According to harmonic transition-state theory on RPBE//rev-vdW-DF2, the elementary step AlHCl₂* + * → AlCl₂* + H* on Al₃Ta(110) with Al termination has a log10 k_fwd (s⁻¹) at 200 °C of 7.0, a log10 k_fwd (s⁻¹) at 300 °C of 8.2, a log10 k_fwd (s⁻¹) at 400 °C of 9.1 and a log10 of the probability of reaction per surface impingement from the gas at 300 °C of 0.0. At the harmonic transition-state theory on RPBE//rev-vdW-DF2 level, the reaction Al(Me-amd)I2* → AlI2* + Me-amd* on Al-terminated θ-CuAl2(001) (Me-amd: N,N'-dimethylacetamidinate) (remark: only an estimate, as no saddle converged) shows a log10 k_fwd (s⁻¹) at 200 °C of 13.0, a log10 k_fwd (s⁻¹) at 300 °C of 13.1, a log10 k_fwd (s⁻¹) at 400 °C of 13.1, a log10(k_rev/s⁻¹) at 300 °C, per site at unit coverages of 5.2 and a log10 of the probability of reaction per surface impingement from the gas at 300 °C of -8.7.